compound; space group; system; functional; remark; result; observed
HgP2; P6_3/mmc; -; BEEF-vdW; doubtful: it relaxed to a cell whose proportions differ from the given one's by over 8%; mean atomic volume 25.1 Å3/atom; -
HgB2C8N8; P-3m1; -; HSE06+D3(BJ); without LO-TO splitting; highest-frequency Γ mode without LO–TO splitting 2392 cm⁻¹; -
CsCuCdS2; Cmme; on the lattice of CsCuCdSe2; HSE06; -; theoretical band gap E_g 2.85 eV; -
CdZn2SSe2; Cm; -; Stillinger-Weber (force field); without LO-TO splitting; highest-frequency Γ mode without LO–TO splitting 432 cm⁻¹; -
CSi3; P2/m; -; HSE06; -; mean atomic volume 14.9 Å3/atom; -
α-lithium boron nitride; -; at 10 GPa; PET-OMat-S (machine-learned potential); without LO-TO splitting; highest-frequency Γ mode without LO–TO splitting 1763 cm⁻¹; -
CsMg4PAs2; P4/mmm; -; r2SCAN; -; mean atomic volume 26.3 Å3/atom; -
HfNb; P2_1/m; -; HSEsol; -; theoretical band gap E_g 0.00 eV; HfNb (phase not stated): band gap = 0 eV (a metal, no gap)